First-principles data

Ga5PAsSb3 (Imm2) by r²SCAN -> volume per atom 25.7 Å³ per atom
zirconium silicon selenide (P4/nmm) by r²SCAN -> elastic stiffness c44 68.24 GPa, highest phonon frequency at q = 0 for the cell used in the calculation 380.7 1/cm, Poisson's ratio (Hill) 0.174, longitudinal sound velocity vl (polycrystalline) 5.224 km/s, polycrystalline transverse sound velocity 3.283 km/s, ΘD (elastic) 402.7 K
wurtzite beryllium oxide (P6_3mc), at p = 4 GPa by AK13 -> calculated VBM–CBM gap 9.62 eV; vs lab value: BeO (P63mc) at ambient pressure: band gap = 10.5 eV
germanium tetrafluoride (I-43m) by rVV10 -> calculated VBM–CBM gap 4.78 eV
PdSn2 (I4/mcm) by r²SCAN (remark: without LO-TO splitting) -> highest phonon wavenumber at q = 0 (without LO–TO splitting) 171 1/cm
InGa2Al3Sb6 (P3m1), at p = 4 GPa by HSE06 -> calculated VBM–CBM gap 1.02 eV
InAl5P3Sb3 (P3m1) by HSE06 -> polycrystalline transverse sound velocity 3.103 km/s, ΘD (elastic) 349.1 K
mercury selenide (P3_221), uniaxial strain ε = -0.75% along [1-100] by r²SCAN -> strain-induced change in total energy 0.086 meV/atom, tension-positive uniaxial stress -0.139 GPa
BeZn2SeTe2 (P63mc) by HSE06 -> volume per atom 24.8 Å³ per atom
Ga2Al5P4Sb3 (R3m), +3% isotropic strain within the (11-20) plane by r²SCAN -> out-of-plane strain ε⊥ for the (11-20) orientation -1.523 %
ordered NaBr0.75I0.25 (Pm-3m) by HSE06 -> hole effective mass mh* harmonically averaged over directions 0.950 m0
NaCaCdP (F-43m) by MS2 -> volume per atom 23.0 Å³ per atom
hafnium oxide (Pbcn) by GGA-PBEsol (remark: without LO-TO splitting) -> highest phonon wavenumber at q = 0 (without LO–TO splitting) 773 1/cm; vs lab value: HfO2 (monoclinic, P21/c): highest zone-centre phonon = 774 cm⁻¹ (highest Raman-active mode, Raman spectroscopy)
HfW2ZrSi4 (Pm) by GGA-PBEsol (remark: doubtful) -> bulk resistivity at room temperature 52.0 uOhm cm
MoC (Cmcm), at 12 GPa by PET-OMAD-S (machine-learned potential) -> volume per atom 10.3 Å³ per atom
Na2TeBr4I2 (I4/m) by r²SCAN (remark: doubtful) -> average electron effective mass 0.25 m0